[Ge(C₃H₂O₄)(H₂O)] dissolved in water, trigonal pyramidal, singlet, ligand bound by 2 carboxyl O; ligand, in any protonation state: malonate
functional: B3LYP-D4/C-PCM with 12 explicit outer waters
mean bond length from Ge to the ligand's carboxyl O: 1.956 Å
mean bond length from Ge to water: 1.991 Å
number of hydrogen bonds donated to the outer waters: 2
number of hydrogen bonds accepted from the outer waters: 5